Q: What does r2SCAN with HSE06 band edges give for La vacancy in fergusonite LaNbO4 (space group C2/c) (in the growth that favours it most)?
A: The defect formation energy at the valence band maximum (q = +2) is 3.29 eV, the defect formation energy at the valence band maximum (q = +1) is 4.59 eV, the defect formation energy at the valence band maximum (q = -1) is 7.39 eV and the defect formation energy at the valence band maximum (q = -3) is 9.96 eV.

Task: estimate the r2SCAN with HSE06 band edges result for C<sub>i</sub> in B<sub>2</sub>CS (space group #122) (under the most favorable growth conditions for the defect) (remark: further charges may be stable).
Answer: defect formation energy at the valence band maximum (q = +2) 4.11 eV, defect formation energy at the valence band maximum (q = +1) 4.12 eV and defect formation energy at the valence band maximum (q = 0) 5.02 eV

Q: What does r2SCAN+rVV10 with HSE06 band edges give for interstitial O in Bi2O2(TeO3) (space group Aem2) (in the growth that favours it most) (remark: further charges may be stable)?
A: The defect formation energy at the valence band maximum (q = 0) is 1.34 eV, the defect formation energy at the valence band maximum (q = -1) is 3.39 eV and the defect formation energy at the valence band maximum (q = -2) is 5.11 eV.

Task: estimate the r2SCAN with HSE06 band edges result for Mg<sub>Zr</sub> in HfZrO<sub>4</sub> (HZO) (space group #4) (under the most favorable growth conditions for the defect) (remark: further charges may be stable).
Answer: defect formation energy at the valence band maximum (q = 0) 3.02 eV, defect formation energy at the valence band maximum (q = -1) 4.39 eV and defect formation energy at the valence band maximum (q = -2) 5.51 eV

Task: estimate the r2SCAN with HSE06 band edges result for F on S's site in CuAlGeS4 (space group I-4) (in the growth that favours it most).
Answer: defect formation energy at the valence band maximum (q = +1) 0.71 eV, defect formation energy at the valence band maximum (q = 0) 1.89 eV and defect formation energy at the valence band maximum (q = -1) 3.45 eV

Task: estimate the r2SCAN with HSE06 band edges result for Zr<sub>Nd</sub> in KNaNdO<sub>5</sub>Ta (space group #129) (under the most favorable growth conditions for the defect) (remark: further charges may be stable).
Answer: defect formation energy at the valence band maximum (q = +1) -2.37 eV, defect formation energy at the valence band maximum (q = 0) 1.66 eV and defect formation energy at the valence band maximum (q = -1) 6.80 eV

Task: estimate the r2SCAN with HSE06 band edges result for H<sub>i</sub> in Ga<sub>2</sub>GeO<sub>5</sub> (space group #63) (under the most favorable growth conditions for the defect).
Answer: defect formation energy at the valence band maximum (q = +1) -2.32 eV and defect formation energy at the valence band maximum (q = -1) 6.36 eV

Q: What does r2SCAN with HSE06 band edges give for F on O's site in LuBiO3 (space group C2/c) (site 8f at 0.15 0.04 0.83, in the growth that favours it most) (remark: further charges may be stable)?
A: The defect formation energy at the valence band maximum (q = +1) is -2.14 eV.

Task: estimate the r2SCAN+rVV10 with HSE06 band edges result for F<sub>Te</sub> in AgGaSeTe (space group #9) (under the most favorable growth conditions for the defect).
Answer: defect formation energy at the valence band maximum (q = +1) 1.13 eV, defect formation energy at the valence band maximum (q = 0) 2.25 eV and defect formation energy at the valence band maximum (q = -1) 2.76 eV

Q: What does r2SCAN with HSE06 band edges give for interstitial H in ZnMo2O7 (space group P21) (in the growth that favours it most)?
A: The defect formation energy at the valence band maximum (q = +1) is -2.20 eV, the defect formation energy at the valence band maximum (q = 0) is 1.29 eV and the defect formation energy at the valence band maximum (q = -1) is 5.86 eV.

Task: estimate the r2SCAN with HSE06 band edges result for Li<sub>Be</sub> in B3 beryllium sulfide (under the most favorable growth conditions for the defect) (remark: further charges may be stable).
Answer: defect formation energy at the valence band maximum (q = +1) 2.08 eV, defect formation energy at the valence band maximum (q = 0) 1.49 eV and defect formation energy at the valence band maximum (q = -1) 2.43 eV

Task: estimate the r2SCAN with HSE06 band edges result for F<sub>O</sub> in beta-magnesium sulfate (4c site at fractional coordinates (0.12, 0.25, 0.77), growth optimized for forming this defect).
Answer: defect formation energy at the valence band maximum (q = +1) -1.63 eV, defect formation energy at the valence band maximum (q = 0) 1.35 eV and defect formation energy at the valence band maximum (q = -1) 5.49 eV

Q: What does r2SCAN+rVV10 with HSE06 band edges give for H<sub>i</sub> in α-titanium nitride iodide (μ<sub>i</sub> fixed by the host's decomposition phases)?
A: The defect formation energy at the valence band maximum (q = +1) is 0.17 eV and the defect formation energy at the valence band maximum (q = 0) is 0.71 eV.

Task: estimate the r2SCAN+rVV10 with HSE06 band edges result for H<sub>i</sub> in Cu<sub>2</sub>KNbSe<sub>4</sub> (space group #40) (under the most favorable growth conditions for the defect).
Answer: defect formation energy at the valence band maximum (q = +1) 0.81 eV, defect formation energy at the valence band maximum (q = 0) 2.16 eV and defect formation energy at the valence band maximum (q = -1) 3.17 eV

Q: What does r2SCAN with HSE06 band edges give for V<sub>Ga</sub> in Ca<sub>6</sub>GaN<sub>5</sub> (space group #193) (under the most favorable growth conditions for the defect)?
A: The defect formation energy at the valence band maximum (q = +3) is -0.79 eV, the defect formation energy at the valence band maximum (q = +2) is 0.38 eV and the defect formation energy at the valence band maximum (q = 0) is 3.20 eV.

Task: estimate the r2SCAN with HSE06 band edges result for Ga<sub>Se</sub> in chalcopyrite silver gallium selenide (under the most favorable growth conditions for the defect) (remark: further charges may be stable).
Answer: defect formation energy at the valence band maximum (q = +3) 1.56 eV, defect formation energy at the valence band maximum (q = +2) 1.75 eV, defect formation energy at the valence band maximum (q = +1) 1.63 eV, defect formation energy at the valence band maximum (q = 0) 2.44 eV, defect formation energy at the valence band maximum (q = -1) 3.56 eV and defect formation energy at the valence band maximum (q = -2) 5.95 eV